{"formula": "Cl at the Σ3 (111)[1-10] symmetric tilt grain boundary in bcc Mo", "case": "substituting on the most compressed Mo site, one solute atom per 0.69 nm²", "xc": "r²SCAN", "remark": "this method missed its lab check", "segregation energy relative to a substitutional site in bulk Mo (negative = favorable segregation) [eV]": -1.93}